Calculated properties

| Compound | System | Theory | Remark | Result |
|---|---|---|---|---|
| reaction MoF<sub>6</sub>* + H* → MoF<sub>5</sub>* + HF* on Mo(110) precovered with 10.7 H per nm² | surface cell area 1.12 nm² | rev-vdW-DF2 | - | d(Mo–F) at the transition state for the bond being cleaved 2.17 angstrom; forming F-H bond distance at the TS 1.22 angstrom; ν‡ (magnitude of the imaginary frequency, fixed slab) 1098 cm-1; Q<sub>ads</sub>^TS (Bader, net) -1.62 e; zero-point energy correction to the forward activation energy -0.06 eV |
| the reaction Mo(NH2)F6* → Mo(NH2)F5* + F* on Mo/N-terminated β-Mo2N(001) | - | rev-vdW-DF2 | the program warned about an electronic state | d(Mo–F) at the transition state for the bond being cleaved 2.48 angstrom; ν‡ (magnitude of the imaginary frequency, fixed slab) 98 cm-1; Q<sub>ads</sub>^TS (Bader, net) -1.66 e; zero-point energy correction to the forward activation energy -0.07 eV |
| decomposition of adsorbed MoF<sub>5</sub> to adsorbed MoF<sub>4</sub> and adsorbed F on the silicon-terminated (10-11) face of hexagonal MoSi<sub>2</sub> | - | rev-vdW-DF2 | the surface itself rearranges; it probably has a faster way to split; further bonds break past the saddle | d(Mo–F) at the transition state for the bond being cleaved 2.54 angstrom; ν‡ (magnitude of the imaginary frequency, fixed slab) 145 cm-1; Q<sub>ads</sub>^TS (Bader, net) -2.46 e; zero-point energy correction to the forward activation energy -0.01 eV |
| F atom transfer from adsorbed MoF<sub>3</sub> to the Si-terminated Mo<sub>3</sub>Si(110) surface, leaving MoF<sub>2</sub>* | - | rev-vdW-DF2 | further bonds break past the saddle | d(Mo–F) at the transition state for the bond being cleaved 2.54 angstrom; ν‡ (magnitude of the imaginary frequency, fixed slab) 80 cm-1; Q<sub>ads</sub>^TS (Bader, net) -1.42 e; zero-point energy correction to the forward activation energy -0.02 eV |